Computed values

MoO2F (Cm); r2SCAN+U; DOS(E_F): 0.12 per eV per atom
LaMg2In (F-43m); r²SCAN; ε_2^inter(3 eV): 11; ε_2^inter(5 eV): 4.7
trigonal SnPuAgCl6 (P-31c, #163), 119Sn Mössbauer resonance; r²SCAN; Sn Mössbauer isomer shift with respect to CaSnO3 or SnO2: 4.36 mm/s; nuclear quadrupole splitting of Sn: 0.05 mm/s; principal component of the electric field gradient at the tin site: -0.56 ×10²¹ V/m²; electric field gradient asymmetry η at the tin nucleus: 0.31
triclinic Ca(VO)2(PO4)2·4H2O (P1, #1); r2SCAN+U shifted to the HSE06 gap; 589 nm refractive index along an indicatrix axis inclined at 29° to a: 1.68; real part of the refractive index at 589 nm with the electric field 30° off the b axis: 1.68; refractive index approximately perpendicular to (001) at a wavelength of 589 nm: 1.82
orthorhombic In9Na3K (Cmce, #64); r²SCAN; principal component of the electric field gradient at the potassium site: 1.67 ×10²¹ V/m²; electric field gradient asymmetry η at the potassium nucleus: 0.29; K quadrupolar coupling magnitude: 2.44 MHz; highest nuclear quadrupole resonance frequency of potassium: 1.24 MHz
monoclinic WCdSr2O6; r²SCAN; principal component of the electric field gradient at the tungsten site: -2.09 ×10²¹ V/m²; electric field gradient asymmetry η at the tungsten nucleus: 0.75
orthorhombic thulium manganite; r2SCAN+U; hole effective density of states (Nv) at room temperature: 1.1e+20 cm⁻³; VB1–VB2 splitting in the spin channel of the VBM: 0.59 eV; separation of the valence-band edges of the two spin channels: 1.75 eV
FeCu6Zn3 (P21/m); r²SCAN; 3d-projected electron count per Fe site in the occupied bands: 6.8; E_F-referenced center of mass of the occupied Fe 3d partial DOS: -2.71 eV; 3d-projected electron count per Cu site in the occupied bands: 9.8; E_F-referenced center of mass of the occupied Cu 3d partial DOS: -3.24 eV; 3d-projected electron count per Zn site in the occupied bands: 10; E_F-referenced center of mass of the occupied Zn 3d partial DOS: -7.71 eV